Computed values

formula, space group, system, experimental value, method, result
beta-N4Si3, -, relaxed from P63, "N4Si3 (γ, spinel, Fd-3m): band gap 5.05 eV", SCAN, calculated smallest direct gap 5.091 eV
palladium germanide (PdGe), #216, -, -, PET-OMat-S (machine-learned potential), formation energy -0.02 eV/atom
MnPS3, C2/m, +1% biaxial strain in the (001) plane, "unstrained MnPS3 (monoclinic, C2/m): band gap 3.0 eV", HSE03, calculated band gap 2.48 eV
BiSb3Te6, #8, -, -, PBE+D3(BJ), lattice constant a 15.22 Å; lattice constant b 4.256 Å; lattice constant c 9.693 Å; density 7.107 g/cm³; mean distance to the nearest neighbour 2.915 Å; β of the conventional cell 94.42 °
HgLiO4P, #62, cell parameters taken from LiCdPO4, -, GGA-PBEsol, mean distance to the nearest neighbour 1.717 Å; mean distance from the Hg site to its 6 nearest neighbours 2.341 Å
Y9Sc2InN12, C2/m, +1% uniaxial strain along [001], -, GGA-PBE, lattice constant a 5.913 Å; lattice constant b 10.24 Å; lattice constant c 11.39 Å; density 5.734 g/cm³; mean distance to the nearest neighbour 2.382 Å; shortest distance from In to its first shell of neighbours 2.428 Å
rubidium vanadium oxide (RbV2O5), #59, -, -, HSE06, calculated band gap 1.24 eV
tantalum zirconium carbide (TaZrC2), #123, -, -, MACE-MPA-0 (machine-learned potential), volume 12.1 Å³/atom
lanthanum scandium aluminum oxide (La2ScAlO6), #87, "uniaxial strain ∥ [100]: +2%, transverse dimensions constant", -, GGA-PBEsol, "hole mass (harmonic mean over directions) 1.028 m_e; energy relative to the unstrained cell 3.936 meV/atom; uniaxial stress, positive in tension 5.591 GPa"
tin silicide (SnSi3), #156, "biaxial ε_∥ = +1.6%, (0001) plane", -, r²SCAN, volume 24.2 Å³/atom
intermetallic WNbAl6, #123, -, -, revTPSS, density of states within about 0.2 eV of the Fermi level 0.401 states/eV per atom
In2PSb, #160, -, -, GGA-PBEsol, elastic constant C44 21.16 GPa; Poisson's ratio (Hill average) 0.304; Vickers hardness (empirical estimate) 3.489 GPa; longitudinal speed of sound in a polycrystal 3.929 km/s; transverse speed of sound in a polycrystal 2.085 km/s; elastic Debye temperature 223.6 K
AgPdV2F11, P-1, -, -, PBE+U, lattice constant a 5.668 Å; lattice constant b 5.674 Å; lattice constant c 7.539 Å
Pt3SSe5, R3, -1.5% biaxial strain in the (0001) plane, -, PBE+D3(BJ), lattice constant a 6.377 Å; lattice constant c 14.78 Å; density 9.689 g/cm³; mean distance to the nearest neighbour 2.463 Å; shortest distance from Pt to its first shell of neighbours 2.408 Å; longest distance from Pt to its first shell of neighbours 2.517 Å
In4AlP5, R3m, -, -, GFN1-xTB (tight binding), volume 25.4 Å³/atom
γ-InSe, #160, under uniaxial strain of +2% in the [11-20] direction, -, PBE+D3(BJ), volume 29.6 Å³/atom